compound  symmetry  method  density of states within about 0.4 eV of the Fermi energy [states/eV per atom]  enthalpy of mixing ΔH$_{mix}$ from the Fm-3m end members V$_{2}$MoAl and V$_{2}$MoZn [meV atom⁻¹]
ZnAl$_{2}$Mo$_{3}$V$_{6}$  Immm  BEEF-vdW  1.094  -0.841